| Formula | experiment | Theory | Cell parameter a [Å] | Unit-cell edge length c [Å] |
|---|---|---|---|---|
| D024 ZrPd$_{3}$ | a = 5.623, c = 9.254 Å (TiNi3 type) | DFT-LDA | 5.556 | 9.128 |